Computed values

Formula	Case	Method	Remark	Result
amorphous SiO2 with 4.1 OH per nm²	inhibitor layer of (3-aminopropyl)triethoxysilane (bound by APTES + H* → SiC7H18NO2* + C2H6O), 1.45 nm² cell	HSE06-D3(BJ)//r²SCAN+rVV10	r2SCAN+rVV10 missed its lab check on layers' densities and losses; one patch of a glass that a learned potential made; the slab has a lower form	full-layer coverage, until sites run out or further molecules gain over 0.6 eV less than the first 1.4 molecules per nm²
clean (110) surface of molybdenum	inhibitor layer of acetone (bound by acetone → C3H5O* + ½ H2), surface cell area 1.54 nm²	rev-vdW-DF2//r²SCAN+rVV10	r2SCAN+rVV10 missed its lab check on layers' densities and losses	full-layer coverage, until sites run out or further molecules gain over 1.8 eV less than the first 4.6 molecules per nm²
clean (0001) surface of ruthenium	inhibitor layer of phenylphosphonic acid (bound by PhPO3H2 → PC6H6O3* + ½ H2), surface cell area 1.57 nm²	r²SCAN+rVV10	this method missed its lab check on layers' densities and losses	full-layer coverage, until sites run out or further molecules gain over 2.0 eV less than the first 1.9 molecules per nm²
clean (110) surface of tungsten	inhibitor layer of butylamine (bound by BuNH2 → C4H10N* + ½ H2), surface cell area 1.48 nm²	RPBE//r²SCAN+rVV10	r2SCAN+rVV10 missed its lab check on layers' densities and losses; this form may be reached only by further steps	full-layer coverage, until sites run out or further molecules gain over 1.1 eV less than the first 5.4 molecules per nm²
amorphous HfO<sub>2</sub> with 6.7 OH per 100 Å² of surface	inhibitor layer of isopropanol (bound by iPrOH + OH* → C3H7O* + H2O), surface cell area 1.19 nm²	optB88-vdW//r²SCAN+rVV10	r2SCAN+rVV10 missed its lab check on layers' densities and losses; one patch of a glass that a learned potential made; the full layer is unfavourable at 200 °C and 100 Pa	full-layer coverage, until sites run out or further molecules gain over 0.7 eV less than the first 5.0 molecules per nm²
Si(100)-2×1 fully covered by H–Si–Si–OH dimers with the same orientation along the row	inhibitor layer of aniline (bound by aniline → C6H6N* + H*, opening a bond of the surface), surface cell area 1.18 nm²	r²SCAN+rVV10	this method missed its lab check on layers' densities and losses; this layer may not form	full-layer coverage, until sites run out or further molecules gain over 0.5 eV less than the first 2.5 molecules per nm²
clean (111) surface of copper	inhibitor layer of butanoic acid (bound by nPrCOOH → C4H7O2* + ½ H2), surface cell area 1.48 nm²	rev-vdW-DF2//r²SCAN+rVV10	r2SCAN+rVV10 missed its lab check on layers' densities and losses	full-layer coverage, until sites run out or further molecules gain over 0.6 eV less than the first 5.4 molecules per nm²
TiN (100), bare	inhibitor layer of chlorotrimethylsilane (bound by SiMe3Cl → SiC3H9* + Cl*), surface cell area 1.78 nm²	rev-vdW-DF2//r²SCAN+rVV10	r2SCAN+rVV10 missed its lab check on layers' densities and losses; its electronic state is in doubt	full-layer coverage, until sites run out or further molecules gain over 0.5 eV less than the first 2.2 molecules per nm²
amorphous Al<sub>2</sub>O<sub>3</sub> with 7.2 OH per 100 Å² of surface	inhibitor layer of methoxytrimethylsilane (bound by SiMe3(OMe) + H* → SiC3H9* + CH4O), surface cell area 1.11 nm²	rev-vdW-DF2//r²SCAN+rVV10	r2SCAN+rVV10 missed its lab check on layers' densities and losses; one patch of a glass that a learned potential made; sensitive to the site; the slab has a lower form; this layer may not form	full-layer coverage, until sites run out or further molecules gain over 0.5 eV less than the first 2.7 molecules per nm²
clean C54-TiSi<sub>2</sub>(001)	inhibitor layer of butylphosphonic acid (bound by BuPO3H2 → PC4H10O3* + H*), surface cell area 1.57 nm²	RPBE//r²SCAN+rVV10	r2SCAN+rVV10 missed its lab check on layers' densities and losses; sensitive to the site; the slab has a lower form	full-layer coverage, until sites run out or further molecules gain over 1.7 eV less than the first 3.2 molecules per nm²
Si<sub>3</sub>N<sub>4</sub> (amorphous, 4.3 F and 4.3 NH per nm² of surface)	inhibitor layer of aniline (bound by aniline → C6H6N* + H*, opening a bond of the surface), surface cell area 1.16 nm²	rev-vdW-DF2//r²SCAN+rVV10	r2SCAN+rVV10 missed its lab check on layers' densities and losses; one patch of a glass that a learned potential made; the slab has a lower form; this layer may not form	full-layer coverage, until sites run out or further molecules gain over 0.8 eV less than the first 3.4 molecules per nm²